DFT results

- Bi₂(SeO₃)₃ (P2₁/c, monoclinic), hole transport: HSE (remark: The holes are so heavy that they may hop rather than move in bands, which the calculation assumes) S (300 K, doping 1e+18 cm⁻³) 700 μV K⁻¹, S (300 K, doping 1e+19 cm⁻³) 501 μV K⁻¹, S (300 K, doping 1e+20 cm⁻³) 303 μV K⁻¹, S (300 K, doping 1e+21 cm⁻³) 104 μV K⁻¹
- La₂NiPtO₆ (P2₁/c, monoclinic), T = 600 K: r²SCAN+U a-axis lattice thermal conductivity 2.6 W m⁻¹ K⁻¹, lattice thermal conductivity κ_l in the b direction 2.2 W m⁻¹ K⁻¹, lattice thermal conductivity along the c axis 2.5 W m⁻¹ K⁻¹
- La₂ZnO₄ (Pnma, orthorhombic): r²SCAN E_hull 37 meV atom⁻¹, cohesive energy E_c 6.02 eV/atom, mass density 5.61 g/cm3
- K₃VO₄ (I-42m, tetragonal): r²SCAN high-frequency dielectric constant ε_∞ 2.48, lattice contribution to the static dielectric constant 3.44, refr. index 1.58, birefringence 0.000, reflectance R (hν < E_g) 0.050, α_e 12.7 Å³ per formula unit
- Ag₃(AsF₆)F₆ (P-1, triclinic): r²SCAN E_hull 0.0 meV atom⁻¹, cohesive energy E_c 3.03 eV/atom, mass density 4.61 g/cm3
- GaPO₃Se (P1, triclinic): r²SCAN (remark: signs depend on the cell's orientation) r53 (electronic contribution) -1.31 pm/V, r31 (electronic contribution) -1.02 pm/V, r62 (electronic contribution) 0.88 pm/V, r21 (electronic contribution) 0.98 pm/V, r13 (electronic contribution) 0.15 pm/V, r63 (electronic contribution) -0.55 pm/V
- NiTa₂Te₂O₁₀ (P-1, triclinic): r²SCAN+U centroid of the Ni-projected phonon DOS 198 1/cm, centroid of the Ta-projected phonon DOS 181 1/cm, centroid of the Te-projected phonon DOS 182 1/cm, centroid of the O-projected phonon DOS 451 1/cm
- Ta2GaC MAX phase (P63/mmc): r²SCAN orientation-averaged linear expansion coefficient α(300 K) 6.7 ppm/K, mean coefficient of linear thermal expansion from 300 to 1000 K 7.5 ppm/K, α_L (full QHA, 300 K) 7.0 ppm/K, electronic part of the thermal expansion 0.1 ppm/K, Grüneisen parameter γ at 300 K 1.68, thermal pressure coefficient γ_V at 300 K 4.1 MPa/K
- LaY₂ScSe₆ (R3, rhombohedral): r²SCAN+rVV10 and r²SCAN Fröhlich coupling constant α for electrons 2.23, e⁻ polaron binding energy 67 meV, conduction-band polaron mass 2.0 mₑ, Fröhlich electron-phonon coupling parameter for holes 1.59, hole polaron binding energy 48 meV, polaron mass for holes 0.85 mₑ
- Bi₂Sb₂Te₃ (R-3m, rhombohedral): r²SCAN+rVV10 ΔH_f -0.1 eV/atom
- BiIn₃S₆ (P2₁/m, monoclinic): r²SCAN+rVV10 and r²SCAN vibrational frequency with the highest IR intensity 99 1/cm, absolute infrared intensity of the most intense band 1555 km/mol, total IR intensity 5571 km/mol, maximum polar LO phonon wavenumber 353 1/cm
- CrB-type NbB: HSE06 with spin–orbit coupling intrinsic σ/τ along c at 300 K 560 ×10¹⁸ per Ω m s, intrinsic σ/τ along c at 600 K 550 ×10¹⁸ per Ω m s, intrinsic σ/τ along c at 900 K 540 ×10¹⁸ per Ω m s